Simulation summary

| Formula | Case | Method | Remark | Result |
|---|---|---|---|---|
| gas-phase reaction Ru(Me-amd)2(CO)2 → Ru(Me-amd)(CH3)(CO)2 + CH3NCNCH3 | Me-amd: N,N'-dimethylacetamidinate | rev-vdW-DF2//PBE0-D3(BJ) | not checked against measurements | ΔrH(298 K) 196.3 kJ/mol |
| homogeneous gas-phase conversion of Ir(acac)(CO)₂ and SiH₂Cl₂ into IrCl(CO)₂ and SiH₂ClOC(CH₃)(CHC(CH₃)(O)) by exchange of ligands | acac: acetylacetonate | ωB97M-V//ωB97X-D3(BJ) | not checked against measurements | ΔrH(298 K) 100.3 kJ/mol; Gibbs free energy change for the reaction at 100 °C and 1 bar 86.4 kJ/mol; Gibbs free energy change for the reaction at 200 °C and 1 bar 82.7 kJ/mol; Gibbs free energy change for the reaction at 300 °C and 1 bar 79.1 kJ/mol; Gibbs free energy change for the reaction at 400 °C and 1 bar 75.4 kJ/mol |
| gas-phase reaction CH3NC(CH3)NCH2 → CH3CNCH3 + CH2N | - | ωB97M(2)//PBE0-D3(BJ) | not checked against measurements | ΔrH(298 K) 315.8 kJ/mol |
| the gas-phase abstraction HfF4 + CH3 → HfF3 + CH3F | - | r2SCAN-D4//ωB97X-D3(BJ) | the same calculation in ωB97M-V missed its lab check on transition metals' reaction enthalpies; strong spin-orbit coupling is left out | ΔrH(298 K) 211.0 kJ/mol |